Calculated properties

Calculations on Ta7Fe4Si2C7 (space group I4/mmm) with r2SCAN meta-GGA (remark: the magnetic order is undecided) yield a largest atom-resolved magnetic moment of 2.62 μ_B, a J_s of 0.42 T, a Fermi-level spin polarization magnitude of 6 % and an energy change from FM to the most stable non-FM ordering of 2 meV per magnetic atom.